First-principles data

[transition-state theory on r2SCAN+rVV10] a-Al2O3 (7.2 OH/nm²), reaction C2F3O2* + H2 → CF3COOH + H* at a full inhibitor layer of CF3COOH (bound by CF3COOH + OH* → C2O2F3* + H2O; 3.6 per nm²), A = 1.11 nm², P = 10 Pa (remark: this method missed its lab check on layers' densities and losses; one patch of a glass that a learned potential made; the slab has a lower form): log10 of the rate constant of desorption of the gaseous product in s⁻¹ (250 °C) = 8.9, log10 of the reaction probability per collision (250 °C) = -20.6
[PBEsol ΔSCF on r2SCAN+rVV10 geometries] Ru(0001) (clean surface), O atom (bonded to 3 Ru of the surface) of reacted N2O (split into N2 (on Ru) and O (on Ru)), θ = 0.99 nm⁻² (remark: not checked against measurements; other products may be lower): core-level O 1s binding-energy shift (relative to O bonded to N in gaseous N2O, after adding the adsorbate-free surface's work function) = -5.99 eV
[rev-vdW-DF2//r2SCAN+rVV10] bare W(110) slab, inhibitor layer of aniline (bound by aniline → C6H6N* + ½ H2), in-plane cell area 1.48 nm² (remark: r2SCAN+rVV10 missed its lab check on layers' densities and losses; the full layer's count is a toss-up): reaction energy per added molecule (from 1.3 to 2 per nm²) = -2.36 eV, reaction energy per added molecule (from 2 to 2.7 per nm²) = -0.90 eV
[harmonic transition-state theory on r2SCAN+rVV10//rev-vdW-DF2] Ta(CH3O)2* → Ta(CH3O)* + CH3O* on TaN(10-11) (ε phase, N-term.) (remark: the same calculation in rev-vdW-DF2 missed its lab check on barriers): log10 of the forward rate constant in s⁻¹ (200 °C) = 3.8, log10 of the forward rate constant in s⁻¹ (300 °C) = 5.4, log10 of the forward rate constant in s⁻¹ (400 °C) = 6.6, log10 of the backward rate constant in s⁻¹ (300 °C, per site at unit coverages) = 5.2
[r²SCAN] low-density a-InGaZnO4 (ρ = 4.75 g/cm³), Zn atom (bonded to 4 O; 3.93 Å from the defect) at an O vacancy holding two H (charge 0; as two H on metals; the missing O was bonded to 2 In, 1 Ga and 1 Zn; nearest metals Zn at 2.0 Å, Ga at 2.4 Å, In at 2.5 Å, In at 2.5 Å and Ga at 3.3 Å) (remark: such values missed their lab check; a learned potential made the glass; the sign means little, as η is near 1): quadrupole coupling C_Q of ⁶⁷Zn = -5.6 MHz, field-gradient asymmetry η = 0.93
[r²SCAN] Si-doped t-ZrO2 (P42/nmc, 9.38% Si on cation sites), unstressed, disorder represented by a single Zr29Si3O64 quasirandom cell (remark: the same calculation in r2SCAN+rVV10 missed its lab check): energy relative to the antipolar Pbca phase = -119.3 meV per formula unit
[r2SCAN ΔSCF on r2SCAN+rVV10 geometries] Cu(111) (clean surface), surface Cu atom (bonded to 9 Cu; level with the surface's top heavy atom; one of 16 alike): core-level Cu 2p3/2 binding energy (from the Fermi level, calibrated to one measured line) = 932.48 eV, core-level Cu 2p3/2 binding-energy shift (relative to the substrate's own line) = -0.32 eV, initial-state part of the Cu 2p3/2 shift (relative to the substrate's own line) = -0.40 eV, final-state (screening) part of the Cu 2p3/2 shift (relative to the substrate's own line) = 0.08 eV
[transition-state theory on rev-vdW-DF2//r2SCAN+rVV10] bare Mo(110) slab, reaction C2H5S* + H2 → EtSH + H* at a full inhibitor layer of ethanethiol (bound by EtSH → C2H5S* + ½ H2; 5.9 per nm²), A = 1.54 nm², P = 10 Pa (remark: r2SCAN+rVV10 missed its lab check on layers' densities and losses; with estimated vibrations): Arrhenius activation energy of desorption of the gaseous product (250 °C) = 0.65 eV, log10 of the rate constant of desorption of the gaseous product in s⁻¹ (250 °C) = 11.8
[r²SCAN] orthorhombic titanium silicide (TiSi2) (Fddd), unsupported (001) film with a thickness of 0.64 nm, made, axes chosen so that a < b < c, 3-atomic-layer slab, ordered hydrogen overlayer on the upper surface, coverage 5.1 atoms nm⁻², 300 K, current in the [100] direction (remark: not checked against measurements): ballistic conductance per width = 3.23 G₀/nm, ballistic conductance per cross-sectional area = 0.392 ×10¹⁵ S/m², ratio to the bulk's ballistic conductance per area = 0.586, ratio to the bulk's conductivity (at the same constant relaxation time) = 0.319, ratio to the clean film's ballistic conductance (along the same crystal direction) = 0.637
[r2SCAN + Boltzmann transport with a constant mean free path] PtHg (P4/mmm), r2SCAN structure (remark: not checked against measurements): transverse orbital magnetoresistance Δρ/ρ (averaged over three axes, with field times mean free path at 100 T nm) = 0.45 %, transverse orbital magnetoresistance Δρ/ρ (averaged over three axes, with field times mean free path at 1000 T nm) = 16 %, longitudinal orbital magnetoresistance Δρ/ρ (averaged over three axes, with field times mean free path at 100 T nm) = 0.095 %, longitudinal orbital magnetoresistance Δρ/ρ (averaged over three axes, with field times mean free path at 1000 T nm) = 1.8 %
[DFT-LDA] wurtzite-type GaN with boron substituted on 4.17% of the cation sites, (0001)-oriented film at -1% biaxial strain, single Ga46B2N48 special quasirandom structure (remark: not checked against measurements): electromechanical coupling kt² = 1.0 %
[r2SCAN+rVV10] wurtzite AlN with Zr on 6.25% of the cation sites and compensating vacancies on 2.08% of the cation sites, (0001) film at +2% biaxial strain, one quasi-random Al44Zr3N48 cell, single domain (remark: not checked against measurements): piezoelectric constant e33 = 2.47 C/m², piezoelectric constant e31 = -0.51 C/m², piezoelectric constant e15 = -0.15 C/m², piezoelectric constant e31,f of a clamped film = -1.53 C/m²